{"compound": "HgZnCd3STe4", "space_group": "P1", "method": "GAM", "atomic volume [Å³/atom]": 34.5}